Simulation summary

We ran HSE06 + a hydrogenic model with r²SCAN's band mass on a H interstitial in cubic cadmium sulphide in F-43m and found that its (+1/0) charge transition level above the VBM is 2.08 eV and its (+1/0) charge transition level below the CBM is 0.03 eV.
We ran HSE06 on Ga on Hf's site in 1T-HfS2 in P-3m1 (remark: not checked against measurements) and found that its (+1/-1) charge transition level above the VBM is 0.24 eV and its (+1/-1) charge transition level below the CBM is 1.59 eV.
We ran DD-RSH-CAM on a W-for-Ta substitution in B-tantala (remark: spin-orbit coupling matters here, and is left out; less sure for a partly filled d or f shell) and found that its (+1/0) charge transition level above the VBM is 4.16 eV, its (+1/0) charge transition level below the CBM is 1.49 eV, its (0/-1) charge transition level above the VBM is 4.67 eV, its (0/-1) charge transition level below the CBM is 0.98 eV, its (-1/-2) charge transition level above the VBM is 4.92 eV and its (-1/-2) charge transition level below the CBM is 0.73 eV.
When a Sn-for-Se substitution in cristobalite-like germanium diselenide in I-42d is calculated with DD-RSH-CAM, the (+2/0) charge transition level above the VBM is 0.88 eV, the (+2/0) charge transition level below the CBM is 1.99 eV, the (0/-2) charge transition level above the VBM is 2.10 eV and the (0/-2) charge transition level below the CBM is 0.77 eV.
When O on P's site in zinc-blende InP in F-43m is calculated with HSE06 (remark: not converged with the cell's size; this method missed its lab check), the (+1/0) charge transition level above the VBM is 0.99 eV and the (+1/0) charge transition level below the CBM is 0.43 eV.
We ran HSE06 on a Ru-for-Y substitution in Y3Al5O12 garnet (remark: less sure for a partly filled d or f shell; a charge may not be stable; the carriers may be the host's own; the host's gap may be too narrow) and found that its (-2/-3) charge transition level above the VBM is 6.09 eV and its (-2/-3) charge transition level below the CBM is 0.21 eV.
We ran r²SCAN on a Hf interstitial in monoclinic hafnia in P21/c (lowest-energy structure taken separately for each charge) (remark: not checked against measurements) and found that its (+3/+2) charge transition level above the VBM is 3.13 eV, its pressure coefficient of ε(+3/+2) − E_V is -19 meV/GPa and its ∂(E_CBM − ε(+3/+2))/∂P is 25 meV/GPa.
When Te_S defect in a free-standing GaS monolayer is calculated with r²SCAN+rVV10+SOC (remark: such values missed their lab check), the (+1/0) charge transition level above the VBM is -0.33 eV, the (+1/0) charge transition level below the CBM is 3.13 eV, the position of the +1/0 defect transition level relative to E_vac is -6.82 eV, the (0/-2) charge transition level above the VBM is 3.55 eV, the (0/-2) charge transition level below the CBM is -0.74 eV and the position of the 0/-2 defect transition level relative to E_vac is -2.94 eV.
When Cl_Se in free-standing monolayer 1T-SnSe2 is calculated with r²SCAN+rVV10 (remark: a shallow level, mostly set by the cell's size; depends on the cell's size; such values missed their lab check), the (+1/0) charge transition level above the VBM is 0.77 eV, the (+1/0) charge transition level below the CBM is 0.34 eV and the position of the +1/0 defect transition level relative to E_vac is -5.57 eV.
When O_i in a-In-Ga-O (In:Ga = 3:1) (site hosting a peroxo group at defect charge 0, one O having In neighbors at 2.11 and 2.13 Å, its partner In at 2.12 Å and Ga at 2.14 Å) is calculated with HSE06 (remark: a learned potential made the glass; not checked against measurements, and a related check on crystals missed; one site in one model; includes a lasting rearrangement of the glass), the (0/-2) charge transition level above the VBM is 1.61 eV.
When a Li-for-Al substitution adjacent to a Ti-for-Al substitution in aluminum nitride (AlN) (lowest-energy structure taken separately for each charge) is calculated with HSE06 (remark: its two charges lie on unlike sites or axes; not checked against measurements), the (0/-1) charge transition level above the VBM is 1.32 eV, the pressure coefficient of ε(0/-1) − E_V is -5 meV/GPa and the ∂(E_CBM − ε(0/-1))/∂P is 48 meV/GPa.
We ran HSE06 on a S-for-N substitution in beta-silicon nitride in P63/m (at the N site with 3 Si neighbors (average distance 1.74 Å), spin moment 1 μB in the -2 charge state and 0 μB in the -3 charge state, with the -3 charge state in a metastable structure) (remark: it has rearranged away from the named sites; one charge is never the lowest (negative U)) and found that its (-2/-3) charge transition level above the VBM is 4.52 eV and its (-2/-3) charge transition level below the CBM is 1.25 eV.
We ran HSE06 on free-standing pentagonal PdS2 ML with Ni on one Pd site (remark: such values missed their lab check) and found that its (0/-1) charge transition level above the VBM is 2.29 eV, its (0/-1) charge transition level below the CBM is -0.10 eV and its position of the 0/-1 defect transition level relative to E_vac is -3.91 eV.
We ran r²SCAN+rVV10+SOC on Ti adatom defect on a suspended 1T-PtSe2 monolayer (remark: such values missed their lab check) and found that its (+2/+1) charge transition level above the VBM is -0.69 eV, its (+2/+1) charge transition level below the CBM is 2.09 eV and its position of the +2/+1 defect transition level relative to E_vac is -6.44 eV.
When Au on Ga's site in beta-Ga2O3 in C2/m (on the 4i site with 6 O neighbours at a mean 2.00 Å) is calculated with r²SCAN with HSE06 band edges (remark: spin-orbit coupling matters here, and is left out; less sure for a partly filled d or f shell; the host's gap may be too narrow), the (-1/-2) charge transition level above the VBM is 3.57 eV and the (-1/-2) charge transition level below the CBM is 0.63 eV.
We ran G0W0@r²SCAN + r²SCAN relaxation energies on a W interstitial in tetragonal germania (remark: a lower state may be missing; the guest may have taken a host atom's site; spin-orbit coupling matters here, and is left out; less sure for a partly filled d or f shell; an unsure finite-size correction; the host's gap may be too narrow; not converged with the cell's size; not checked against measurements) and found that its (+6/+5) charge transition level above the VBM is 1.45 eV.
In experiments on Si (Fd-3m), the defect level below the conduction band is 0.62 eV (for Ir, donor, substitutional, DLTS). We ran HSE06 on substitutional Ir in silicon (Si) (remark: spin-orbit coupling matters here, and is left out; less sure for a partly filled d or f shell) and found that its (+1/0) charge transition level above the VBM is 0.55 eV and its (+1/0) charge transition level below the CBM is 0.59 eV.
We ran rev-vdW-DF2 on CO substituting for Se in freestanding single-layer InSe (remark: such values missed their lab check) and found that its (+2/+1) charge transition level above the VBM is -0.37 eV, its (+2/+1) charge transition level below the CBM is 1.83 eV and its position of the +2/+1 defect transition level relative to E_vac is -6.52 eV.
When a single Mo atom inserted into an amorphous SiN:H network with 20 at.% H (lowest-energy site per supercell, averaged over supercells) is calculated with HSE06 on r²SCAN geometries (remark: not checked against measurements; the glass is a bond-switching model), the (+2/+1) charge transition level above the VBM is 1.42 eV and the (+1/0) charge transition level above the VBM is 2.82 eV.
We ran r²SCAN on a Ge-for-Mg substitution in magnesia (MgO) (lowest-energy structure taken separately for each charge) (remark: not checked against measurements) and found that its (+2/0) charge transition level above the VBM is 3.27 eV, its pressure coefficient of ε(+2/0) − E_V is 25 meV/GPa and its ∂(E_CBM − ε(+2/0))/∂P is 36 meV/GPa.
When a Ru-for-W substitution in 2H-tungsten disulphide in P63/mmc is calculated with HSE06 (remark: less sure for a partly filled d or f shell; a lower state may be missing), the (0/-1) charge transition level above the VBM is 1.31 eV and the (0/-1) charge transition level below the CBM is 0.28 eV.
When Ru on S's site in free-standing monolayer 2H-MoS2 is calculated with r²SCAN+rVV10+SOC (remark: such values missed their lab check), the (+1/0) charge transition level above the VBM is 0.19 eV, the (+1/0) charge transition level below the CBM is 1.54 eV, the position of the +1/0 defect transition level relative to E_vac is -5.93 eV, the (0/-1) charge transition level above the VBM is 1.82 eV, the (0/-1) charge transition level below the CBM is -0.09 eV and the position of the 0/-1 defect transition level relative to E_vac is -4.30 eV.
When a Fe interstitial in bixbyite indium(III) oxide in Ia-3 is calculated with DD-RSH-CAM (remark: a lower state may be missing; less sure for a partly filled d or f shell; the host's gap may be too wide; this method missed its lab check), the (+3/+2) charge transition level above the VBM is 2.62 eV and the (+3/+2) charge transition level below the CBM is 1.05 eV.
When a Be-for-In substitution in indium gallium zinc oxide (ZnInGaO4) in R3m is calculated with G0W0@r²SCAN + r²SCAN relaxation energies (remark: a charge may not be stable; the carriers may be the host's own; the host's gap may be too narrow; the carriers probably lie mostly on the host's atoms; not converged with the cell's size; not checked against measurements), the (+3/+2) charge transition level above the VBM is 0.67 eV.